DFT results

We ran r2SCAN meta-GGA on interstitial C at the Σ7 (321)[-111] symmetric tilt grain boundary in bcc W (0 K tensile test normal to the grain boundary with no lateral cell relaxation, one C atom for every 0.38 nm² of boundary, 60-site bicrystal model measuring 5.5 Å in its narrowest direction with a boundary every 13 Å, original gauge length for strain taken as the clean bicrystal's length) (remark: not fully relaxed) and found that its r_void (largest void, to the closest nucleus) at 21% applied strain is 3.0 Å and its maximum lateral displacement between neighbouring atoms at 21% strain is 2.0 Å.